Simulation summary

r2SCAN meta-GGA run on rhombohedral YOF (R-3m), N_O (remark: this charge state isn't settled) finished: local moment on the N atom (charge +4, in its PAW sphere) = 0.42 μB, local moment on the N atom (charge +2, in its PAW sphere) = 0.47 μB, local moment on the N atom (charge 0, in its PAW sphere) = 0.53 μB
r2SCAN meta-GGA run on YAG (Y3Al5O12) (Ia-3d), N_O (remark: the spin is unsure) finished: local moment on the N atom (charge +3, in its PAW sphere) = 0.94 μB